First-principles data

optB88-vdW predicts that ScAu4Zn [P-1] has a density of states N(E) averaged over approximately E_F ± 0.4 eV of 0.380 states/eV per atom.
HSE06 predicts that LaAlO3 (lanthanum aluminium oxide) [Imma] has a lowest q = 0 optical phonon frequency ν_opt (minus sign if imaginary) of 29.03 cm^-1.
LDA predicts that Sc3Bi2Se [Immm] has a density of states N(E) averaged over approximately E_F ± 0.2 eV of 0.415 states/eV per atom.
r²SCAN+SOC gives Cu2InN [R-3m] a volume of 13 Å3/atom.
PBEsol gives Ag2HgSnTe4 [I-42m] a bulk modulus B of 45 GPa.
r²SCAN+D3(BJ) gives WTeCl4 [P-1] a density ρ of 4.527 g/cm3, an average nearest-neighbor distance of 2.328 angstrom, a length of lattice vector a of 6.072 angstrom, a b of 7.125 angstrom, a c lattice constant of 8.423 angstrom and a Te-site bond distance averaged over the first neighbor shell of 2.445 angstrom.
LDA gives Y4Te3 [R-3m] an E_f of -1.2 eV per atom.
DSH predicts that GeBiO2I [I4mm] has a computed E_gap of 3.0 eV.